Calculated properties

5-layer stack of InSe in AbbA BccB AbbA BccB AbbA stacking, stacking order: bottom → top, anions: uppercase
functional: HSE06-D3(BJ) on r2SCAN+rVV10 geometries
remark: not checked against measurements
electrostatic potential step (vacuum above minus below): 0.0 mV
out-of-plane 2D polarization (positive upward): 0.000 pC/m

parallel-stacked ZrSe2 (top)/GaSe (bottom) bilayer in the AbbA BcA configuration, site letters run upward, cations lowercase and anions uppercase, layers constrained to equal in-plane lattice constants
functional: optB86b-vdW
remark: not checked against measurements
electrostatic potential step (vacuum above minus below): -103.3 mV
interlayer shear mode of rigid layers: 15.1 cm-1
interlayer breathing mode of rigid layers: 29.8 cm-1

a bilayer of WSSe (Se-W-S from the bottom) on MoSe2 in AbA BaB stacking, sites lettered from the bottom, anions in capitals, strained to a common lattice
functional: rev-vdW-DF2 in Quantum ESPRESSO on VASP's geometries
remark: not checked against measurements; a Janus layer's step is sensitive to this code's pseudopotentials
electrostatic potential step (vacuum above minus below): -605.3 mV

4-layer MoSe2 with AbA BcB CaC AcA stacking, stacking order: bottom → top, anions: uppercase
functional: HSE06-D3(BJ) on r2SCAN+rVV10 geometries
remark: not checked against measurements
electrostatic potential step (vacuum above minus below): -95.5 mV
out-of-plane 2D polarization (positive upward): -0.846 pC/m

a parallel bilayer of WSe2 in AbA BcB stacking, under a vertical pressure of 1 GPa, sites lettered from the bottom, anions in capitals
functional: HSE06-D3(BJ) on r2SCAN+rVV10 geometries
remark: not checked against measurements
electrostatic potential step (vacuum above minus below): -58.7 mV

antiparallel bilayer of GaSe-type AlTe on InSe midway between AbbA BaaB and AbbA CbbC stacking, site letters run upward, cations lowercase and anions uppercase, layers constrained to equal in-plane lattice constants
functional: HSE06-D3(BJ) on r2SCAN+rVV10 geometries
remark: not checked against measurements
electrostatic potential step (vacuum above minus below): 79.9 mV

bilayer of MoSSe (S-Mo-Se from the bottom) on MoSe2 in AbA AcA stacking, site letters run upward, cations lowercase and anions uppercase, layers constrained to equal in-plane lattice constants
functional: optB86b-vdW
remark: not checked against measurements
electrostatic potential step (vacuum above minus below): 673.6 mV

stack of MoSe2, MoSe2 and WSe2 (bottom to top) in AbA CaC BcB stacking, site letters run upward, cations lowercase and anions uppercase, layers constrained to equal in-plane lattice constants
functional: HSE06-D3(BJ) on r2SCAN+rVV10 geometries
remark: not checked against measurements
electrostatic potential step (vacuum above minus below): 121.5 mV
out-of-plane 2D polarization (positive upward): 1.076 pC/m

3-layer stack of BN in Ab Ba Ab stacking, stacking order: bottom → top, anions: uppercase
functional: HSE06-D3(BJ) on r2SCAN+rVV10 geometries
remark: not checked against measurements
electrostatic potential step (vacuum above minus below): 0.0 mV
out-of-plane 2D polarization (positive upward): 0.000 pC/m

antiparallel-stacked heterobilayer of HfS2 atop H-phase MoTe2 with the stacking sequence AbA AcB, site letters run upward, cations lowercase and anions uppercase, layers constrained to equal in-plane lattice constants
functional: rev-vdW-DF2
remark: not checked against measurements; rough, as the gap is nearly or fully closed
electrostatic potential step (vacuum above minus below): -299.8 mV

AbA–CbC bilayer heterostructure with WSe2 beneath H-WSTe (atomic planes Te, W, S from the top down), site letters run upward, cations lowercase and anions uppercase, layers constrained to equal in-plane lattice constants
functional: HSE06-D3(BJ) on r2SCAN+rVV10 geometries
remark: not checked against measurements
electrostatic potential step (vacuum above minus below): 1455.5 mV

parallel bilayer of ZrS2 on H-MoTe2 midway between AbA BcA and AbA CaB stacking, site letters run upward, cations lowercase and anions uppercase, layers constrained to equal in-plane lattice constants
functional: optB86b-vdW
remark: not checked against measurements; rough, as the gap is nearly or fully closed
electrostatic potential step (vacuum above minus below): -456.9 mV